Task: estimate the a constant relaxation time in r2SCAN with spin-orbit coupling result for the silver protactinium selenide AgPaSe3 (#63) (temperature: 300, doping: 20).
Answer: Seebeck coefficient with 10²⁰ electrons per cm³ at 300 K from the bands alone 72 μV/K and Seebeck coefficient with 10²⁰ holes per cm³ at 300 K from the bands alone 89 μV/K

Q: What does r2SCAN give for the La-Fe-Ni compound LaFe3Ni2 (#191)?
A: The magnetic moment is 1.4 μB per atom.